DFT results

With HSE06 on r²SCAN+rVV10 geometries, we obtain for a slab model of the tetragonal ZrO2 (001) surface (P42/nmc, free-standing, 4 cation layers) (indexed on a 3.6 × 3.6 × 5.2 Å cell, with 2 H2O taken up on each face per 26 Å² cell) (remark: the same calculation in r2SCAN+rVV10 missed its lab check; the film left that phase as it relaxed, and what it became depends on the search) an energy change from the bare film (per H2O taken up, negative if favorable) of -1.075 eV.